Simulation summary

| Compound | System | Functional | Remark | Back bonds broken per computational cell |
|---|---|---|---|---|
| initially bare Ni(111), after adsorbing 14.4 S per nm² | 0.62 nm² cell | r²SCAN+rVV10 | a rebuilt layer, which a real surface needn't reach; its electronic state is in doubt | 34 |